Computed values

With one-shot HSE06 on r2SCAN+rVV10 orbitals and geometries, we obtain for a free-standing (0001) film of 8 cation layers cut from α (corundum, R-3c) Al2O3 (indexed on a 4.8 × 4.8 × 13.0 Å cell, with 1 × (O replaced by 2 F) on each face per 20 Å² cell) (remark: not checked against measurements; the k-mesh can miss a band edge) a depth of the bulk conduction band minimum below the mean vacuum level of the two faces of 3.24 eV.

With HSE06 on r2SCAN geometries, we obtain for an O atom (bonded to 1 In, 1 Ga and 2 Zn; 3.68 Å from the defect) at interstitial H (charge +1; as a hydroxyl; nearest metals Zn at 2.5 Å, In at 2.7 Å, Zn at 2.8 Å, Ga at 3.0 Å and Zn at 3.0 Å) in non-crystalline In–Ga–Zn oxide with [In]:[Ga]:[Zn] = 1:3:2 (remark: such values missed their lab check; a learned potential made the glass) a nuclear quadrupole coupling constant C_Q of ¹⁷O of 2.50 MHz.

Calculations on the 91-degree asymmetric boundary where the (9 1̄ 2) face of one C11b MoSi₂ grain meets the (0 1 5̄) face of another with LAK + Landauer transport (remark: the same calculation in r2SCAN missed its lab check on pure metals' clean boundaries; sensitive to the cell, as the crystal has few channels) yield an AR of 25.3 fΩ m², a 1 − T̄ for electrons incident from the (9 1̄ 2) grain (T̄ = mean transmission probability) of 71.5 %, a 1 − T̄ for electrons incident from the (0 1 5̄) grain (T̄ = mean transmission probability) of 75.3 % and a Landauer conductance per unit cross-sectional area of 0.02906 ×10¹⁵ S/m².

Calculations on an interstitial Sb in p-OSG (SiCOH), CH3/Si = 2/3 (charge +1, mean over cells' lowest sites) with r²SCAN (remark: the glass is a bond-switching model) yield an atoms-in-molecules (AIM) charge on Sb of 1.39 e and a total magnetic moment of 0 μB.

With r2SCAN molecular dynamics, we obtain for one impact of a neutral 15 eV Ar atom on m-HfO₂(1̄11) fluorinated to 18.3 F atoms/nm² (incident along the normal, aimed at a point 0.1 Å from the middle of the widest gap between the top atoms, on a line that passes 1.73 Å from F 1.0 Å above the top and 1.85 Å from F 0.3 Å above the top, slab at 0 K, depths below the host's highest atom, negative above it) (remark: the total energy wasn't well conserved; one trajectory, not a mean) a potential energy change at 51.5 fs of 4.73 eV, a potential energy change at 64.5 fs of 4.65 eV, a potential energy change at 77.5 fs of 5.81 eV, a potential energy change at 90.4 fs of 5.53 eV, a potential energy change at 103.3 fs of 6.23 eV and a potential energy change at 144.5 fs of 4.78 eV.

Calculations on initially bare amorphous InGaZnO4, after adsorbing 0.9 HCl per nm² (1.16 nm² cell) with r2SCAN+rVV10 (remark: from a provisional projection; one patch of a glass that a learned potential made) yield an average H–O ICOHP of added H bonded to 1 O of -9.13 eV and a mean BO(H–O) by ICOBI, added H bonded to 1 O of 0.75.

With PBEsol on rescaled r2SCAN geometries, we obtain for H trapped at a vacancy of Ti in TiSi2 in Cmcm (H next to 2 Si and 2 Ti, including the vacancy's formation, H taken from H2 gas, removed Ti referred to the pure element) (remark: not checked against measurements) a dissolution energy neglecting zero-point vibrations of 3.47 eV and an impurity solution energy after r2SCAN zero-point correction of 3.51 eV.

With HISS, we obtain for an N dangling bond (backed by two Si and one Ga) near the interface of Si3N4 on the polar faces of Al0.25Ga0.75N (1.1 Å into the amorphous Si3N4 from interface 1, the metal face, (0001), of Al0.25Ga0.75N against Si3N4, total charge 0, reaction: N-H + H′2 → N-H′ + HH′) (remark: one path at one site in one model; an end point may not be fully relaxed; not checked against measurements) a product-state energy referenced to the isolated neutral passivated defect and gaseous H₂ of 1.76 eV.

With harmonic transition-state theory on RPBE//rev-vdW-DF2, we obtain for the elementary step OH* + * → H* + O* on Ru(0001) with 7.9 O/nm² pre-adsorbed (1.02 nm² cell) a log10 k_fwd (s⁻¹) at 200 °C of -0.3, a log10 k_fwd (s⁻¹) at 300 °C of 2.0, a log10 k_fwd (s⁻¹) at 400 °C of 3.6 and a log₁₀(k_−1/s⁻¹), reverse step, per site with θ = 1 for each reacting adsorbate, T = 300 °C of 2.8.

Calculations on an O atom (bonded to 2 Si at 1.59 to 1.65 Å with an angle of 164°; 1.6 Å from the defect's centre; 0.3 Å into the amorphous SiO2 from the interface) at a Si dangling bond (backed by two Si and one O) (charge +1; 1.0 Å into the Si from the interface) in a stack of SiO2 on Si(001) (model 3) with HSE06 ΔSCF (remark: atoms' shifts narrowly missed their lab check; one small model of the interface) yield a ΔE_B(O 1s) referenced to the average line position inside the a-SiO₂ layer without the defect of -0.07 eV.

With CCSD(T)//ωB97X-D3(BJ), we obtain for the AlCl₂ + Br⁺ + 2e⁻ channel in the electron ionization of gas-phase AlCl₂Br (remark: not checked against measurements) a thermochemical reaction threshold ΔE(0 K) of 15.93 eV.

With B2GP-PLYP-D3(BJ)//ωB97X-D3(BJ), we obtain for the gas-phase dissociative ionization e⁻ + Si2H5(NiPr2) → SiH2(NiPr2)⁺ + SiH3 + 2 e⁻ (parent molecule: (diisopropylamino)disilane) (remark: not checked against measurements) a thermochemical reaction threshold ΔE(0 K) of 8.99 eV.

With HSE06, we obtain for F on O's site in a stack of monoclinic HfO2(010) between Pt(111) electrodes (9.7 Å from the electrode's outer plane at interface 1, in the monoclinic HfO2, at a site bonded to 3 Hf, 9.4×10¹³ per cm²) (remark: one site in one model; run without spin) a defect charge state with E_F aligned to the electrode Fermi level of 1 e, a number of electrons transferred from the defect to the electrode (Bader) of 0.40, a shortest interatomic distance from the F atom to a bonded neighbor, Hf of 2.16 Å and a Bader charge of the F atom of -0.82 e.

Calculations on an O atom (bonded to 3 In and 1 Zn; 2.79 Å from the defect) at an O vacancy holding one H (charge +1; as H on metal; the missing O was bonded to 1 In and 3 Zn; nearest metals Zn at 1.9 Å, Zn at 2.0 Å, Zn at 2.2 Å, In at 2.4 Å and Zn at 3.0 Å) in amorphous In-Zn-O with In:Zn = 1:1 with r²SCAN (remark: not checked against measurements; a learned potential made the glass; without the cell's charged background, about 0.2 eV higher per unit of positive charge; with the core hole its sign may differ) yield an initial-state O 1s core-level shift (CLS) from the mean O binding energy in the defect-free film of -0.46 eV and an initial-state ΔBE(O 1s) vs. the same atom without the defect of 0.16 eV.

With ωB97X-D3(BJ), we obtain for gaseous SiH2FBr⁻ (doublet, anion of: bromofluorosilane) a centre-to-ligand Si–H distance of 1.496 Å, an interatomic distance d(Si-F) of 1.693 Å, an interatomic distance d(Si-Br) of 2.602 Å, an angle subtended at Si by Br and F of 165 degrees, an angle subtended at Si by Br and H of 90 degrees and an angle subtended at Si by F and H of 99 degrees.

Calculations on scandium-doped Hf₀.₅Zr₀.₅O₂, antipolar orthorhombic phase (Pbca), 12.5% of cation sites doped, 3.12% of oxygen sites vacant as compensation (stress-free, one quasi-random Hf14Zr14Sc4O62 cell) with LDA (remark: not checked against measurements) yield a shortest pseudocubic lattice parameter of 4.979 Å, a b_pc (a_pc ≤ b_pc ≤ c_pc) of 5.042 Å and a pseudocubic long-axis length of 5.149 Å.

With HISS + transition-state theory with a kT/h prefactor, we obtain for an ordinary near-interfacial Si–Si bond in a SiO₂-on-Si₀.₇₅Ge₀.₂₅(001) stack (Si₀.₇₅Ge₀.₂₅ strained to a_∥ = a_Si) (1.6 Å into the Si0.75Ge0.25 from interface 1, total charge 0, reaction: among the atoms of Si-Si + H2O, a step that breaks Si-Si and O-H and forms Si-O, Si-H and Si-O) (remark: one path at one site in one model; a more direct path may be much lower; not checked against measurements) a log10 of the forward rate constant (s⁻¹) from the ZPE-corrected barrier at 125 °C of -19.8, a log10 of the forward rate constant (s⁻¹) from the ZPE-corrected barrier at 400 °C of -6.2, a log10(k_reverse [s⁻¹]) at 125 °C, incl. ZPE of -17.2 and a log10(k_reverse [s⁻¹]) at 400 °C, incl. ZPE of -4.6.

Calculations on the first transition state in the aqueous cleavage of the Ge-Ge bond of Ge(SiH3)2(OH)-GeH3 (a cluster model of SiGe) by water (3 further explicit waters, in pure water, associative path; at this point: Ge-O forms and H transfer) with B3LYP-D4/C-PCM yield an interatomic distance r(Ge-Ge) for the bond to the departing group of 2.588 Å, an imaginary frequency magnitude of 482 cm-1, a length of the forming Ge–O bond of 1.974 Å and an angle between the forming bond and the leaving-group bond of 87 degrees.

With r2SCAN+rVV10, we obtain for Mg-Ti codoped zincblende AlN with 8.33% and 8.33% of the cations replaced, respectively (stress-free, one quasi-random Al40Mg4Ti4N48 cell) an effective coordination of N atoms of 3.9 and a mean bond length around N of 1.904 Å.

Calculations on O in an interstitial position in AlIr in Pm3̄m (under 1 bar of O2, if no compound forms) with r²SCAN (remark: not checked against measurements; the real crystal is probably full of vacancies, unlike this ideal one) yield a common logarithm of the equilibrium O-to-host atom ratio in solid solution at 100 °C of -19.0, a common logarithm of the equilibrium O-to-host atom ratio in solid solution at 400 °C of -12.4 and a common logarithm of the equilibrium O-to-host atom ratio in solid solution at 800 °C of -9.3.

With LDA, we obtain for TiO₂ in the rutile structure with Ge occupying 1 of the Ti sites in 8 formula units ((101) film clamped to the lattice of SnO2, space group P1, the ideal rutile cell's axes) (remark: not checked against measurements; the cell is polar, so this may be a frozen ferroelectric's response; undoped rutile TiO2 comes out much too soft; includes local shifts around the defects) an ionic polarisation using formal charges of 19.4 μC cm⁻².

Calculations on a Ga atom (bonded to 4 O and 1 H; to 5 O without the defect; 1.86 Å from the defect) at interstitial H (charge -1; as H on metal; nearest metals Zn at 1.7 Å, Ga at 1.9 Å, Zn at 2.6 Å, Ga at 2.9 Å and In at 3.0 Å) in non-crystalline In–Ga–Zn oxide with [In]:[Ga]:[Zn] = 1:2:1 with r²SCAN (remark: such values missed their lab check; a learned potential made the glass; usually not the lowest form at this charge; includes a lasting rearrangement of the glass) yield a ⁷¹Ga quadrupole coupling constant (C_Q) of 19.7 MHz and an electric-field-gradient (EFG) asymmetry η of 0.55.

With RPBE//r2SCAN+rVV10, we obtain for the etch step (*NH)2(*O)SiF + H(g) → (*NH)(*O)SiHF + *NH• (H• breaking the Si-N back bond, from the Si side; NH in place of two of the site's O neighbours) on α-cristobalite SiO2(101) with 4.9 single silanols per nm² (1.63 nm² cell) (remark: r2SCAN+rVV10 missed its lab check on barriers; semilocal DFT tends to lower or remove radicals' barriers; the product is barely a minimum) an activation barrier in the reverse direction of 0.01 eV.

Calculations on a surface Ru atom (bonded to 6 Al and 4 Ru, and to Cl of the adsorbate; level with the adsorbate-free surface's top heavy atom; one of 2 alike) beside reacted ClF3 (split into Cl (on Al and Ru), F (on Al and Ru) and 2 × F (on Al)) on clean RuAl(110) (coverage 1.00 per nm²) with r2SCAN on r2SCAN+rVV10 geometries (remark: other products may be lower) yield an atoms-in-molecules (AIM) charge on Ru in the ground state of -1.57 e and a Bader charge of Ru with the core hole (hole charge included) of -1.45 e.